Simulation summary

Formula & Space group & System & Method & D(E) averaged from about 0.2 eV below to about 0.2 eV above EF [states/eV per atom] \\
\hline
TaMoSi(010) surface & Ima2, #46 & 12.0 Å thin film & HSE & 0.458 \\